First-principles data

GeSiB5 (021) surface [#5] | r2SCAN+rVV10 (remark: may be polar) | surface energy per unit area: 2.66 J m⁻²
Ag2AuPSe4 [Pmn21], (101) surface | r²SCAN | surface energy per unit area: 0.18 J m⁻²
NiV2O6 (100) surface [#2] | r2SCAN+U | surface energy per unit area: 0.72 J m⁻²
ScTi2B4C (0001) surface [#194] | r²SCAN | surface energy per unit area: 3.56 J m⁻²
CsTiBO4 [F-43m], (110) surface | r²SCAN | surface energy per unit area: 0.41 J m⁻²
ordered W0.5Mo0.5C (11-20) surface [#187] | r²SCAN | surface energy per unit area: 3.79 J m⁻²
YAc3Be4O10 (110) surface [#1] | r²SCAN | surface energy per unit area: 1.16 J m⁻²
LaSiN2H [Pca21], (001) surface | GGA-PBEsol (remark: may be polar) | surface energy per unit area: 1.48 J m⁻²
Ba2PbTiO6 (310) surface [#99] | r²SCAN | surface energy per unit area: 1.07 J m⁻²
LaIrO3 (201) surface [#62] | r²SCAN | surface energy per unit area: 1.40 J m⁻²
Cs3AsTe3 [P21/c], (102) surface | r2SCAN+rVV10 | surface energy per unit area: 0.25 J m⁻²
Y2BiTe3 [P-4m2], (210) surface | r2SCAN+rVV10 | surface energy per unit area: 0.62 J m⁻²
CoNi2Be3 (01-12) surface [#164], no spin | r²SCAN | surface energy per unit area: 2.93 J m⁻²
TaNb2B2 (101) surface [#127] | r²SCAN | surface energy per unit area: 3.50 J m⁻²
Ca3ReN3 (010) surface [#63] | r²SCAN | surface energy per unit area: 0.78 J m⁻²
NaSnCl3 (11-26) surface [#161] | r2SCAN+rVV10 | surface energy per unit area: 0.22 J m⁻²
LiBeSb (10-10) surface [#186] | r2SCAN+rVV10 | surface energy per unit area: 0.82 J m⁻²
antiperovskite Fe3PdN (111) surface | r²SCAN | surface energy per unit area: 1.97 J m⁻²
PbGe4Te5 (11-20) surface [#160] | r2SCAN+rVV10 | surface energy per unit area: 0.45 J m⁻²
Cu(CO)(N2)(BF4) [#8], (111) face | r2SCAN+U+rVV10 | surface energy per unit area: 0.11 J m⁻²
Zr4N5 (001) surface [#12] | GGA-PBEsol | surface energy per unit area: 1.39 J m⁻²
Fe2Co (001) surface [#139] | r²SCAN | surface energy per unit area: 2.85 J m⁻²
ZrTaAsS (10-12) surface [#156] | r2SCAN+rVV10 | surface energy per unit area: 1.98 J m⁻²
ZnAlSiAsTe3 (001) surface [#8] | r²SCAN | surface energy per unit area: 0.33 J m⁻²